[HSE06+D3] hexagonal CsNbS2 (P63/mmc): heat of formation = -1.35 eV atom⁻¹
[DFT-PBE] rhombohedral TiTa3O6 (R-3): heat of formation = -2.55 eV atom⁻¹
[r2SCAN+rVV10] orthorhombic PbThF6 (Pmc21): heat of formation = -3.78 eV atom⁻¹
[DFT-r2SCAN] orthorhombic NaMnInS3 (Cmcm): heat of formation = -1.00 eV atom⁻¹
[DFT-r2SCAN] orthorhombic NaCa2TiO4 (Cmmm): heat of formation = -2.92 eV atom⁻¹
[DFT-r2SCAN] trigonal Rb2In4O7 (P-31m): heat of formation = -1.77 eV atom⁻¹
[DFT-r2SCAN] triclinic Na4MgO3 (P-1): heat of formation = -1.70 eV atom⁻¹
[r2SCAN+rVV10] orthorhombic BaY2S4 (Cmcm): heat of formation = -2.48 eV atom⁻¹
[DFT-PBE] tetragonal MoAl (P4/nmm): heat of formation = -0.22 eV atom⁻¹
[DFT-r2SCAN] monoclinic KCu3Te2 (C2/m): heat of formation = -0.40 eV atom⁻¹
[DFT-r2SCAN] orthorhombic LiCaVO4 (Ima2): heat of formation = -2.85 eV atom⁻¹
[DFT-r2SCAN] monoclinic AgPdZr2F11 (C2/m): heat of formation = -3.13 eV atom⁻¹
[DFT-r2SCAN] GdTiO3Cl (C2/m): heat of formation = -3.37 eV atom⁻¹
[DFT-r2SCAN] CaEu4Br4F6 (P-3m1): heat of formation = -3.36 eV atom⁻¹
[DFT-r2SCAN] trigonal Ti4Al2CN (P-3m1): heat of formation = -1.03 eV atom⁻¹
[DFT-PBEsol] Ti5FeGe2 (P-4m2): heat of formation = -0.45 eV atom⁻¹
[r2SCAN+rVV10] Pd2IBrCl2 (Pc): heat of formation = -0.50 eV atom⁻¹
[r2SCAN+rVV10] TiSnF8 (Pc): heat of formation = -3.12 eV atom⁻¹
[vdW-DF-cx] monoclinic Sm(OH)2F (Pm): heat of formation = -2.49 eV atom⁻¹
[DFT-PBE] rhombohedral Ta7C6 (R-3): heat of formation = -0.62 eV atom⁻¹
[DFT-PBE] tetragonal Mg(NO3)2 (I-42d): heat of formation = -0.87 eV atom⁻¹ [experiment: Mg(NO3)2 (Pa-3): formation enthalpy = -188.7 kcal/mol (298 K)]
[r2SCAN+rVV10] orthorhombic K2CuInP2 (Ibam): heat of formation = -0.39 eV atom⁻¹
[DFT-r2SCAN] monoclinic Bi2CuGeO6 (C2/c): heat of formation = -1.28 eV atom⁻¹
[DFT-PBE] TbNi2Si2 (I4/mmm): heat of formation = -0.86 eV atom⁻¹